Calculated properties

With HLE17, we obtain for rhombohedral PdAu2Zn2 (R-3m) (ε_biax = -1% in the (0001) plane) a density of states within about 0.2 eV of the Fermi energy of 0.236 states/eV per atom. With r2SCAN, we obtain for rhombohedral Ca2Ag3Au (R-3m) a density of states within about 0.2 eV of the Fermi energy of 0.556 states/eV per atom. With LDA, we obtain for tetragonal AgTi4 (I4/mmm) ([100]–[001] shear strain: +4.5%) a density of states within about 0.2 eV of the Fermi energy of 1.185 states/eV per atom, an E_strained − E_unstrained of 6.779 meV/atom and a shear stress component of 3.036 GPa. With HSE06, we obtain for tetragonal ordered MnIn0.5Al0.5 (P4/mmm) a density of states within about 0.2 eV of the Fermi energy of 0.365 states/eV per atom, a degree of spin polarisation around E_F of -17.94 % and a maximum atom-resolved spin moment of 4.291 Bohr magnetons. With PBEsol, we obtain for tetragonal LuTi2Ga4 (I4/mmm) a density of states within about 0.2 eV of the Fermi energy of 0.776 states/eV per atom. With r2SCAN, we obtain for hexagonal Zr2AlC (P63/mmc) (keeping the Ta2AlC lattice) a density of states within about 0.2 eV of the Fermi energy of 0.541 states/eV per atom. Calculations on MoFe8 (I4/mmm) with PBEsol (remark: doubtful) yield a density of states within about 0.2 eV of the Fermi energy of 0.722 states/eV per atom, a degree of spin polarisation around E_F of 14.06 %, a G_VRH of 100.4 GPa, a polycrystalline Young's modulus (Hill) of 262.4 GPa, a single-crystal elastic constant C11 of 319.2 GPa and a single-crystal elastic constant C12 of 171.0 GPa. Calculations on monoclinic VMoGe4 (C2/m) with BEEF-vdW yield a density of states within about 0.2 eV of the Fermi energy of 0.424 states/eV per atom.